Computed values

Within r2SCAN+rVV10, K2Hg3Sn2 in R-3m is found to have a density ρ of 6.38 g/cm^3, an energy relative to competing phases of 151 meV per atom, an energy of cohesion of 1.70 eV atom⁻¹ and a N(EF) of 0.27 per eV per atom.

Within r2SCAN, a (01-18)-oriented Co₃Cu₅ surface in R-3m, rhombohedral is found to have a work function of 4.9 eV.

Within r2SCAN, La₄Mn₃ZnSi₄B₁₂ in C222, orthorhombic is found to have a formation energy of -0.6 eV atom⁻¹.

Within r2SCAN+rVV10, BiSbF in C2/m, monoclinic is found to have a mean atomic volume of 25 Å3/atom.

Within r2SCAN+U, LaAgRuO₄ in Pmc2₁, orthorhombic is found to have a maximum on-site magnetic moment of 1.07 Bohr magnetons, a magnetization of 0.00 T and an energy of the lowest non-ferromagnetic order relative to the ferromagnetic state of -138 meV per magnetic atom.

Co₂VO₄ in Pmn2₁, orthorhombic was studied in r2SCAN+U, where its density ρ equals 5.23 g/cm^3 and its energy relative to competing phases equals 53 meV per atom.

Within G0W0@r2SCAN, Mg2BeSi3N6 in Cc is found to have a calculated smallest vertical QP gap minus fundamental QP gap (G₀W₀ without e–h interaction) of 0.00 eV.

Li₂Mn₃GeO₆ in P31m, trigonal was studied in r2SCAN+U, where its calculated VBM–CBM gap equals 1.6 eV.

NiFe₂O₄ in Pmma, orthorhombic was studied in r2SCAN+U, where its B0 equals 192 GPa. Experimentally, NiFe2O4 (spinel, Fd-3m) has a bulk modulus of 182.3 GPa.

RuWO₄N in P4₂/ncm, tetragonal was studied in r2SCAN+rVV10, where its density ρ equals 7.79 g/cm^3, its energy relative to competing phases equals 5 meV per atom and its energy of cohesion equals 6.07 eV atom⁻¹.

Within r2SCAN, K2CuMn2(SH)S3 in Cm is found to have a magnetic moment per atom of 0.0 μB per atom.

Within r2SCAN, LaNbO in P2₁/m, monoclinic is found to have a formation energy of -2.0 eV atom⁻¹.

Within r2SCAN, Zn₂Co₃AlS₈ in P-43m, cubic is found to have a shear modulus of 60 GPa and an E-modulus of 153 GPa.

Within r2SCAN, MnTcO4 in I41md is found to have a magnetic moment per atom of 0.0 μB per atom.

Within r2SCAN+rVV10, BiGa2O5 in C2/c is found to have a calculated VBM–CBM gap of 1.1 eV.

Within r2SCAN+rVV10, BrF₅ in P2₁/c, monoclinic is found to have a formation energy of -1.0 eV atom⁻¹.